Simulation summary

[r2SCAN] melt-quenched amorphous InGaZnO4 (quench rate 270 K/ps), In atom (bonded to 5 O; 3.28 Å from the defect) at interstitial H (charge -1; as a hydroxyl; nearest metals Ga at 2.3 Å, Ga at 2.8 Å, In at 3.3 Å, In at 3.3 Å and In at 3.6 Å) (remark: not checked against measurements; a learned potential made the glass; metals trap two of the electrons, and in HSE06 such forms are almost never as stable as charge +1; without the cell's charged background, about 0.2 eV higher per unit of positive charge; with the core hole its sign may differ): initial-state In 1s core-level shift (CLS) from the mean In binding energy in the defect-free film = -0.16 eV, defect-induced initial-state shift in the In 1s binding energy of the same atom = -0.07 eV
[CCSD(T)//ωB97X-D3(BJ)] the gas-phase dissociative ionization e⁻ + Mg(vinyl)Cl → MgCl + C2H3⁺ + 2 e⁻ (remark: not checked against measurements): thermodynamic threshold energy at 0 K = 11.70 eV
[transition-state theory on ωB97M-V//r2SCAN+rVV10] a-SiO2 with a surface OH coverage of 4.1 per nm², reaction [CH3O3S]* + MoO2Cl2 → Cl* + [CH3O3S]MoO2Cl at a full inhibitor layer of methanesulfonic acid (bound by MeSO3H + OH* → CH3SO3* + H2O; 3.4 per nm²), 1.45 nm² periodic slab, gas held at 10 Pa (remark: not checked against measurements; an unconfirmed saddle; one patch of a glass that a learned potential made; the slab has a lower form; with estimated vibrations): log10 of net reaction events per site per second at 250 °C, disregarding competing reactions = -9.6, log10 of net reaction events per site per second at 400 °C, disregarding competing reactions = -7.5, log10 of net reaction events per site per second at 550 °C, disregarding competing reactions = -6.1
[HSE06 on r2SCAN+rVV10 geometries] layered hexagonal (held flat) AlN with Dy on 4.17% of the cation sites, stress-free, one quasi-random Al46Dy2N48 cell (remark: this method missed its lab check; 4f levels left out): calculated energy gap (counting any defect levels) = 4.41 eV
[r2SCAN+rVV10//rev-vdW-DF2] elementary step *MoO2Cl2 + *SiH3 → *MoO2Cl + *SiH3Cl on the Mo(321) surface (remark: the same calculation in rev-vdW-DF2 missed its lab check; only an estimate, as no saddle converged; further bonds break past the saddle): barrier height from the separately adsorbed reactants = 1.88 eV
[r2SCAN] hexagonal wurtzite AlN with a cation-site Mg fraction of 4.17% and an anion-site O fraction of 4.17%, fully relaxed, single Al46Mg2N46O2 SQS (remark: the same calculation in r2SCAN+rVV10 missed its lab check): thickness-mode electromechanical coupling coefficient kt² = 7.1 %
[PBEsol ΔSCF on r2SCAN+rVV10 geometries] adsorbate-free Ir (111) facet, S atom (bonded to H and C, and to Ir of the surface) of intact adsorbed MeSH, coverage 0.98 × 10¹⁴ cm⁻² (remark: its lab check passed, but had no case like this): S 2p3/2 XPS peak position on a Fermi-referenced binding-energy scale calibrated with one measured line = 163.67 eV
[PBE0-D3(BJ)/SMD//B3LYP-D4 with 12 explicit outer waters] the aqueous equilibrium [Ni(NH3)(H2O)5]²⁺ + NH3 ⇌ [Ni(NH3)2(H2O)4]²⁺ + H2O (remark: the same calculation in ωB97M-V/SMD missed its lab check; the method's mean absolute error on like measurements is 2.2 log units): log₁₀ K_bind (25 °C) = 4.5
[PBEsol] tetragonal (P42/nmc) Hf0.5Zr0.5O2 with Y on 3.12% of the cation sites, Gd on 3.12% of the cation sites and compensating vacancies on 1.56% of the O sites, stress-free, one quasi-random Hf15Zr15YGdO63 cell (remark: the same calculation in r2SCAN+rVV10 missed its lab check): E − E_Pca2_1 = 18.4 meV per formula unit
[HSE06 on r2SCAN geometries] amorphous GaZnO_x (Ga/Zn = 1/2), O atom (bonded to 4 Zn; 3.91 Å from the defect) at interstitial H (charge -1; as H on metal; nearest metals Ga at 1.5 Å, Zn at 2.2 Å, Zn at 2.3 Å, Zn at 2.9 Å and Zn at 3.4 Å) (remark: such values missed their lab check; a learned potential made the glass; usually not the lowest form at this charge): ¹⁷O C_Q = 1.97 MHz
[ωB97X-D3(BJ)] gas-phase abstraction reaction of Br atoms with SiH3CH3 to give SiH2CH3 and HBr: internuclear separation of the reacting Si–H bond in the first reactant = 1.49 angstrom, first-reactant Mayer bond order for the Si–H bond that undergoes reaction = 0.95, q(Si) (Hirshfeld, reactant 1) = 0.31 e
[RPBE//r2SCAN+rVV10] otherwise H-covered Si(001)-2×1 with unrebonded SB steps, reaction AsH2* + H* → AsH* + H2(g) (elimination from an adsorbed fragment; the group's H leaves with the other site's H, and its As atom bonds to that site) at two neighbouring atoms of a step's edge (Si-AsH2 and Si-H), 4.73 nm² cell (remark: not checked against measurements): reaction energy to the separated products = 0.68 eV, energy of reaction to the adsorbed products (desorption not included) = 0.71 eV, desorption energy of the gas-phase product = -0.03 eV
[r2SCAN+rVV10 on r2SCAN geometries] Cu interstitial in a-Al3O3N, cell average, taking the minimum-energy configuration from each cell (remark: not checked against measurements; a learned potential made the glass; a charge between them is left out, as it didn't stay on the guest): charge-state transition level (+1/-1) referenced to the VBM = 3.04 eV
[DD-PBE0 + transition-state theory with r2SCAN prefactors] H2 molecule at an interstitial site in amorphous InGaZnO with an In:Ga:Zn ratio of 1:3:2, mean of void-adjacent sites (remark: a learned potential made the glass; not checked against measurements): log10 of the lowest-barrier reaction rate (per second) from H2 to metal-bound H and hydroxyl at 100 °C in charge state 0 = 2.0, log10 of the lowest-barrier reaction rate (per second) from H2 to metal-bound H and hydroxyl at 250 °C in charge state 0 = 4.8, log10 of the lowest-barrier reaction rate (per second) from H2 to metal-bound H and hydroxyl at 400 °C in charge state 0 = 6.4
[r2SCAN+rVV10] carbon atom replacing selenium in a free-standing 1T-PtSe2 monolayer (remark: depends on the cell's size; a lower bound, as the guest's own compounds aren't counted; not checked against measurements): charge-neutral formation energy, Pt-rich limit, C from graphite = 3.32 eV, charge-neutral formation energy, Se-rich limit, C from graphite = 3.85 eV
[CCSD(T)//ωB97X-D3(BJ)] gas-phase dissociative ionization e⁻ + Si(OH)(OtBu) → Si(OH)⁺ + OtBu + 2 e⁻ (remark: not checked against measurements): thermodynamic threshold energy at 0 K = 11.56 eV
[HSE06 on r2SCAN+rVV10 geometries] tetragonal (P42/nmc) Hf0.25Zr0.75O2 with uncompensated O vacancies on 4.69% of the O sites, fully relaxed, single Zr24Hf8O61 SQS (remark: not checked against measurements): highest occupied energy level vs. that of the polar Pca2_1 polymorph, aligned on the anions = 0.60 eV, CBM relative to the polar Pca21 phase's CBM, anion-aligned = -0.05 eV
[HSE06 on r2SCAN geometries] amorphous InGaO_x (In/Ga = 1/1), O atom (bonded to 1 In and 2 Ga; 2.62 Å from the defect) at interstitial H (charge -1; as H on metal; nearest metals Ga at 1.7 Å, In at 2.0 Å, Ga at 3.3 Å, In at 3.3 Å and In at 3.4 Å) (remark: such values missed their lab check; a learned potential made the glass; usually not the lowest form at this charge): ¹⁷O C_Q = 6.63 MHz
[r2SCAN] P42/nmc Hf0.5Zr0.5O2 containing 6.25 cation% La, 3.12 cation% Ge and compensating vacancies on 1.56% of O sites, fully relaxed, single Zr15Hf14La2GeO63 SQS (remark: the same calculation in r2SCAN+rVV10 missed its lab check): average clamped static dielectric constant = 46.0, minimum principal static dielectric constant (clamped, constant strain) = 21.8, middle eigenvalue of the static dielectric tensor at fixed strain = 49.2, highest principal static relative permittivity at constant strain = 67.0
[ωB97X-D3(BJ)] gaseous As(CF3)⁺, doublet, rearranged, cation of: (trifluoromethyl)arsenic: interatomic distance d(As-C) = 1.963 angstrom
[LDA] parallel-stacked bilayer WS2 at the midpoint of the sliding path from AbA BcB to AbA CaC, biaxial strain of -4%, stacking sequence read from the bottom up, capital letters denote anions (remark: not checked against measurements): energy measured from that of the AbA BcB registry = 14.52 meV per unit cell, interlayer distance between facing atomic planes = 3.142 angstrom
[B2GP-PLYP-D3(BJ)//ωB97X-D3(BJ)] the gas-phase ion-pair formation e⁻ + WO(NMe2)2 → WO(NMe2)⁺ + NMe2⁻ + e⁻ (remark: not checked against measurements; a ground state's spin is unsure): thermodynamic threshold energy at 0 K = 10.95 eV
[optB88-vdW//r2SCAN+rVV10] amorphous Si3N4 with surface densities of 4.3 NH2 and 4.3 NH per nm², reaction N-H* + HfCpCl3 → N-Hf(C5H5)Cl2* + HCl (HfCpCl3 = trichloro(cyclopentadienyl)hafnium) at a full inhibitor layer of acetylacetone (enol) (bound by Hacac + NH2* → C5H7O2* + NH3; 3.4 per nm²), less one molecule per cell,, cell footprint 1.16 nm² (remark: not checked against measurements; its edge-sharing tetrahedra may be unusually reactive; one patch of a glass that a learned potential made; the separated products may be too high; the slab has a lower form): energy of the separated products relative to the separated reactants = 1.20 eV
[r2SCAN] amorphous indium gallium zinc oxide with an atomic ratio of In:Ga:Zn = 3:1:2, O atom (bonded to 2 In and 1 Ga; 3.37 Å from the defect) at interstitial H (charge -1; as a hydroxyl; nearest metals In at 2.4 Å, In at 2.5 Å, Ga at 2.6 Å, Zn at 2.7 Å and Zn at 2.8 Å) (remark: such values missed their lab check; a learned potential made the glass; metals trap two of the electrons, and in HSE06 such forms are almost never as stable as charge +1): ¹⁷O C_Q = 4.30 MHz, electric field gradient asymmetry parameter = 0.73